## C [Fd-3m], Os on C's site, charge -1, spin 1/2, about C3v symmetry, nucleus: C with 4 C at 1.52 to 1.55 Å, 4.03 Å from the atom with the most spin, mean of 3 alike
PBEsol on HSE06 geometries results
¹³C Fermi contact term a: 21.8 MHz
¹³C anisotropic hyperfine parameter b (A∥ = a + 2b): 1.14 MHz
Voronoi spin population of the atom: 0.011 electrons

## 4H-silicon carbide, vanadium on the Si site next to P on the C site, 4H polytype, charge 0, spin 1, on the quasi-cubic site of C and the quasi-cubic site of Si, about C3v symmetry, nucleus: C with 4 Si at 1.93 to 1.94 Å and 1 V at 2.47 Å, 2.47 Å from the atom with the most spin
r²SCAN on HSE06 geometries results
remark: in a test radical the isotropic part was over 25% off the all-electron value
¹³C Fermi contact term a: 0.02 MHz
¹³C anisotropic hyperfine parameter b (A∥ = a + 2b): 0.18 MHz

## monoclinic hafnium dioxide, Nb$_\text{Hf}$-C$_\text{O}$ associate, charge +2, spin 1/2, on the O site with 3 Hf at a mean 2.08 Å, about C1 symmetry, nucleus: C with 1 O at 1.40 Å, 1 Nb at 2.02 Å and 1 Hf at 2.30 Å, part of the defect and with the most spin
hybrid DFT (HSE06) results
¹³C Fermi contact term a: 81.2 MHz
¹³C anisotropic hyperfine parameter b (A∥ = a + 2b): 58.0 MHz
Voronoi spin population of the atom: 0.644 electrons
s-orbital spin population in the atom's PAW sphere: 0.022 electrons
net p-electron spin within the atom's projector augmented-wave sphere: 0.321 electrons

## BN [F-43m], C on B's site next to a vacancy of B, charge +1, spin 3/2, about Cs symmetry, nucleus: C with 4 N at 1.45 to 1.52 Å, part of the defect, 4.08 Å from the atom with the most spin
PBEsol on HSE06 geometries results
¹³C Fermi contact term a: -3.88 MHz
¹³C anisotropic hyperfine parameter b (A∥ = a + 2b): 0.59 MHz
Voronoi spin population of the atom: 0.000 electrons

## sapphire (aluminium oxide), Zn$_\text{Al}$-C$_\text{Al}$ associate, charge +1, spin 1/2, about C1 symmetry, nucleus: C with 3 O at 1.28 to 1.30 Å, part of the defect, 2.83 Å from the atom with the most spin
hybrid DFT (HSE06) results
¹³C Fermi contact term a: -0.10 MHz
¹³C anisotropic hyperfine parameter b (A∥ = a + 2b): 0.79 MHz
Voronoi spin population of the atom: 0.000 electrons

## β-gallia [C2/m], Ti$_\text{Ga}$-C$_\text{O}$ associate, charge 0, spin 1/2, on the Ga site with 6 O at a mean 2.00 Å and the O site with 3 Ga at a mean 1.87 Å, about Cs symmetry, nucleus: C with 2 Ga at 1.89 Å and 1 Ti at 1.91 Å, part of the defect and with the most spin
DD-PBE0 on HSE06 geometries results
remark: this charge is never the stable one
¹³C Fermi contact term a: 65.0 MHz
¹³C anisotropic hyperfine parameter b (A∥ = a + 2b): 57.7 MHz
Voronoi spin population of the atom: 0.696 electrons

## HfZrO4 [Pc], C on O's site next to Sr on Hf's site, polar orthorhombic phase, Hf and Zr in alternate (001) planes, charge -1, spin 1/2, on the O site with 2 Hf and 1 Zr at a mean 2.11 Å, about C1 symmetry, nucleus: C with 1 O at 1.45 Å, 1 Zr at 2.17 Å, 2 Hf at 2.17 to 2.86 Å and 1 Sr at 2.61 Å, part of the defect and with the most spin
DD-PBE0 on HSE06 geometries results
¹³C Fermi contact term a: 63.3 MHz
¹³C anisotropic hyperfine parameter b (A∥ = a + 2b): 63.8 MHz
Voronoi spin population of the atom: 0.696 electrons